Within LAK on r2SCAN geometries, an O atom (bonded to 3 In; 3.74 Å from the defect) at interstitial H (charge -1; as a hydroxyl; nearest metals Zn at 2.3 Å, Ga at 2.3 Å, In at 2.5 Å, Ga at 2.8 Å and In at 2.8 Å) in amorphous InGaZnO4 (cooled at 3 K/ps) (remark: such values missed their lab check; a learned potential made the glass; it may ionize in a larger cell; metals trap two of the electrons, and in HSE06 such forms are almost never as stable as charge +1) is found to have a ¹⁷O quadrupole coupling constant (C_Q) of 4.02 MHz.